HfCl4 adsorbed on an α-cristobalite SiO2(101) slab carrying 4.9 OCH3 per nm², coverage 0.61 per nm², intact; rev-vdW-DF2//r2SCAN+rVV10 (remark: not checked against measurements; distant slab atoms move, so it may depend on the cell's size); electronic adsorption energy ΔE_ads, exothermic negative: -0.74 eV